We ran r2SCAN on Ti2GeN (space group P6_3/mmc) and found that its formation energy from the elements is -1.30 eV/atom.
When Sc7HfV7O28(CO4) (space group Fmm2) is calculated with r2SCAN, the formation energy from the elements is -3.04 eV/atom.
We ran r2SCAN on Ni3Pd2Ag (space group P-1) and found that its formation energy from the elements is 0.04 eV/atom.
We ran r2SCAN+U on Fe5CuO9 (space group P-1) and found that its formation energy from the elements is -1.52 eV/atom.